Calculated properties

Calculations on a surface Al atom (bonded to 5 O, and to N of the adsorbate; 2.0 Å below the adsorbate-free surface's top heavy atom) beside intact adsorbed N2H4 on amorphous Al₂O₃ with 7.2 OH groups/nm² (at a coverage of 0.90/nm²) with r2SCAN on r2SCAN+rVV10 geometries (remark: one small patch, and a learned potential made the glass; the surface is metastable, as it has a lower form) yield a Bader effective charge of aluminum in the ground state of 2.51 e and an atoms-in-molecules (AIM) charge on Al with the core vacancy present and its charge counted of 2.94 e.